Simulation summary

When the N_O defect in wurtzite OZn in No. 186 (neutral charge state with 1 unpaired electron) is calculated with HSE, the on-site force constant of N (softest direction) is 8.2 eV/Å², the on-site force constant of N (intermediate direction) is 10.3 eV/Å² and the on-site force constant of N (stiffest direction) is 11.7 eV/Å².